{"formula": "Cs5F4Cl", "sg": "C2/m", "xc": "DD-r2SCANH", "calculated energy band gap [eV]": 8.90}
{"formula": "RbKAu2C4", "sg": "P-4m2", "xc": "HSE06", "calculated energy band gap [eV]": 2.98}
{"formula": "ordered WSe0.25S0.75Te", "sg": "Pm", "xc": "optB88-vdW", "calculated energy band gap [eV]": 0.30}
{"formula": "Zr2MoC", "sg": "P-6m2", "xc": "HISS", "calculated energy band gap [eV]": 0.00}